| formula | symmetry | theory | remark | enthalpy of formation [eV per atom] |
|---|---|---|---|---|
| RhPd3 | I4/mmm | HSE06 | doubtful: it includes the strain energy of another functional's geometry | -0.02 |